Computed values

Formula & Symmetry & Case & Functional & Remark & Surface energy [J/m2] & expt. \\
\hline
Y4RhNi & C2/c & (001) surface, 10.1 Å film & PET-MAD-S 1.6 (machine-learned potential) & - & 1.14 & - \\
ScRhPtIn & I-4m2 & (100) surface, 8.5 Å film & r²SCAN & - & 1.55 & - \\
potassium tetrahydroborate (KBH4) & P42/nmc & (001) face, 16.3 Å thick layer & r²SCAN & - & 0.14 & - \\
Hf2IrAl3(10-10) slab & P63/mmc & 13.5 Å thick layer & PET-OMat-S (machine-learned potential) & - & 1.56 & - \\
Ta6Zn7 & R-3m & (10-11) surface, 12.8 Å film & HISS & doubtful: it includes the strain energy of another functional's geometry & 2.72 & - \\
In5P2Sb3(010) slab & Immm & 5.8 Å thick layer & LDA & doubtful: it includes the strain energy of another functional's geometry & 0.45 & - \\
Ba3Ag2Zn4(001) slab & C2/m & 8.9 Å thick layer & PBEsol & - & 0.54 & - \\
SrCaO4(010) slab & C2/m & 9.5 Å thick layer & LDA & doubtful: it includes the strain energy of another functional's geometry & 0.76 & - \\
titanium (Ti) & R-3m & (11-20) face, 4.3 Å thick layer & HSE12s & doubtful: it includes the strain energy of another functional's geometry & 2.08 & Ti (phase not stated): mean surface energy 1.69 J/m² (at melting point) \\
ScRuSi & P-62m & (10-10) surface, 17.8 Å film & r²SCAN & - & 2.32 & - \\
Mg2PdSn2(001) slab & I41/amd & 14.7 Å thick layer & vdW-DF2 & doubtful: it includes the strain energy of another functional's geometry & 0.27 & - \\
PdAuAg4 & C2/m & (100) surface, 8.5 Å film & AM05 & doubtful: it includes the strain energy of another functional's geometry & 1.29 & - \\
Fr2SnI4 & I4/mmm & (100) surface, 15.3 Å film & PET-MAD-S 1.6 (machine-learned potential) & - & 0.13 & - \\
TiMo11(010) slab & Cmmm & 13.2 Å thick layer & EAM (force field) & - & 2.19 & - \\
EuHgPb & P63mc & (10-10) surface, 4.3 Å film & PBEsol & - & 0.83 & - \\
FeCoPt2(010) slab & Cm & 5.4 Å thick layer & HSE06 & doubtful: it includes the strain energy of another functional's geometry & 1.91 & - \\